First-principles data

ScF$_{3}$(100) surface at a six-coordinate site, reaction Sc(OCH3)3* → Sc vacancy + Sc(OCH3)3(g) at a top Sc atom (originally bonded to 6 F), A = 1.62 nm² per surface cell by r²SCAN+rVV10 (remark: not checked against measurements; includes a rearrangement of the surface; the vacancy's form may be peculiar to r2SCAN+rVV10) => desorption energy (E$_{des}$) of the etch product 4.86 eV
bixbyite In2O3 [Ia-3], vacancy of In next to interstitial F, on the In site with 6 O neighbours at a mean 2.19 Å, net spin 2 μB at charge 0 and 1 μB at charge -1 by DD-r²SCAN (remark: the same atoms are lower as another defect; one charge is never the lowest (negative U); such values missed their lab check) => Franck-Condon photoionization energy for electron release from charge -1 2.51 eV
reaction Si(OH)$_{3}$-OH + H2O (Si–O cleavage, aq), 1 further explicit water, in pure water, an alternative to the lowest path found, associative path by DLPNO-CCSD(T)/CBS//B3LYP-D4 plus ωB97M-V/SMD solvation (remark: this method missed its lab check) => free energy of activation ΔG$_{act}$ (25 °C, max. rise from reactants or any prior minimum) 115.3 kJ mol⁻¹
amorphous phase of In-Ga-Zn-O with 2:1:2 cation stoichiometry, O atom (bonded to 2 In and 1 Zn; 2.96 Å from the defect) at an O vacancy (charge 0; the missing O was bonded to 2 In, 1 Ga and 1 Zn; nearest metals Zn at 1.5 Å, Ga at 1.6 Å, In at 2.7 Å, In at 2.7 Å and Zn at 3.2 Å) by HSE06 on r²SCAN geometries (remark: such values missed their lab check; a learned potential made the glass) => C_Q(¹⁷O) 6.19 MHz